Computed values

r2SCAN run on Ba2Sn3O8 (C2/m), at 600 K finished: phonon frequency below which 50% of the heat is carried for a grain size of 100 nm = 59 1/cm, phonon frequency below which 90% of the heat is carried for a grain size of 100 nm = 204 1/cm
HSE06 run on DyCuW2O8 (P-1, no. 2), valence-band holes finished: thermoelectric power (TEP) at 300 K with doping of 1e+18 per cubic centimetre = 640 μV/K, thermoelectric power (TEP) at 300 K with doping of 1e+19 per cubic centimetre = 442 μV/K, thermoelectric power (TEP) at 300 K with doping of 1e+20 per cubic centimetre = 251 μV/K, thermoelectric power (TEP) at 300 K with doping of 1e+21 per cubic centimetre = 98 μV/K
r2SCAN run on CuAlCr4S8 (F-43m, no. 216), T = 600 K finished: κph = 6.6 W/m·K, lattice thermal conductivity κ_pure of isotopically pure material = 6.6 W/m·K, lattice thermal conductivity at a crystallite size of 100 nm = 3.5 W/m·K, thermal diffusivity of the lattice = 2.9 mm²/s, heat capacity at constant volume (Cv) = 2.28 MJ/(m³ K), heat-capacity-weighted anharmonic linewidth (% of frequency) = 1.9
r2SCAN with spin–orbit coupling run on Bi2ZnO4 (C2/m), holes finished: thermoelectric power (TEP) at 300 K with doping of 1e+18 per cubic centimetre = 503 μV/K, thermoelectric power (TEP) at 300 K with doping of 1e+19 per cubic centimetre = 307 μV/K, thermoelectric power (TEP) at 300 K with doping of 1e+20 per cubic centimetre = 133 μV/K, thermoelectric power (TEP) at 300 K with doping of 1e+21 per cubic centimetre = 52 μV/K
HSE06 run on kesterite-type Ag2ZnGeS4 finished: high-frequency relative permittivity = 5.87, RI = 2.42, linear birefringence = 0.051, reflectance in the transparent region below the gap = 0.173, clamped-ion polarisability = 25.4 Å³ per formula unit
r2SCAN run on Sr3GaRhO6 (R-3c, no. 167) finished: αe = 1.68, electron polaron binding energy Ep = 91 meV, electron polaron effective mass = 0.63 m_e, Fröhlich electron-phonon coupling parameter for holes = 4.55, h⁺ polaron binding energy = 257 meV, average LO phonon energy = 53 meV
r2SCAN+rVV10 run on MgHgCd2Se4 (I-42m, no. 121), T = 300 K finished: ω at 50% κph accumulation = 20 1/cm, ω at 90% κph accumulation = 79 1/cm
r2SCAN+U run on ScV(PO4)2 (C2/m, no. 12) finished: phonon cutoff frequency = 1178 1/cm, frequency of the highest longitudinal optical (LO) mode at the Γ point = 1178 1/cm, phonon band centre = 502 1/cm, Debye temperature from the first moment of the phonon density of states = 963 K, largest phonon DOS gap = 192 1/cm, energy of zero-point lattice vibrations = 93.4 meV/atom
r2SCAN+rVV10 run on ordered Mg0.5Hg0.5Se (R3m, no. 160), T = 300 K finished: v_median of heat carriers along the axis of largest κ = 1.7 km s⁻¹, median phonon lifetime (heat-carrying modes, κ_max direction) = 4.4 ps
r2SCAN+U run on SrNiTeO6 (P312, no. 149), T = 300 K finished: phonon frequency below which 50% of the heat is carried for a grain size of 100 nm = 92 1/cm, phonon frequency below which 90% of the heat is carried for a grain size of 100 nm = 249 1/cm
r2SCAN run on ErB2C2 (P4/mbm) finished: one-dimensional r.m.s. amplitude of vibration of erbium atoms at 298 K = 0.062 Å, one-dimensional r.m.s. amplitude of vibration of boron atoms at 298 K = 0.065 Å, one-dimensional r.m.s. amplitude of vibration of carbon atoms at 298 K = 0.064 Å
r2SCAN run on MoB3 (R-3m, no. 166) finished: a-axis resistivity at 300 K = 19 uOhm cm, c-axis resistivity at 300 K = 19 uOhm cm